First-principles data

Task: estimate the MGGAC result for TiTaGe [I4/mmm, no. 139].
Answer: calculated E_gap 0.00 eV